Calculated properties

r2SCAN meta-GGA gives Mn₂Si (space group I4/mmm) a log moment slope with log volume of 1.59 and a hydrostatic bulk modulus of 113 GPa. r2SCAN meta-GGA gives Y₅Ni₂Au (space group I4/mcm) a log moment slope with log volume of 0.92 and a hydrostatic bulk modulus of 67.2 GPa. r2SCAN meta-GGA gives La₂CoCu (space group P2₁/m) a log moment slope with log volume of 2.86 and a hydrostatic bulk modulus of 42.0 GPa. r2SCAN meta-GGA predicts that Nb₃Fe₇CoAl (space group P3m1) has a log moment slope with log volume of 1.21 and a hydrostatic bulk modulus of 171 GPa. r2SCAN+U gives Zn₂NiO₄ (space group Imma) a log moment slope with log volume of 3.22 and a hydrostatic bulk modulus of 176 GPa. r2SCAN meta-GGA gives Rh₃IrPt₁₂ (space group P4/mmm) a log moment slope with log volume of 21.2 and a hydrostatic bulk modulus of 262 GPa. r2SCAN meta-GGA predicts that Ag₃NiSb₃S₈ (space group R3̄m) has a log moment slope with log volume of 0.09 and a hydrostatic bulk modulus of 70.7 GPa. r2SCAN meta-GGA predicts that LaIr₃Cu₂ (space group P6/mmm) has a log moment slope with log volume of 5.71 and a hydrostatic bulk modulus of 192 GPa.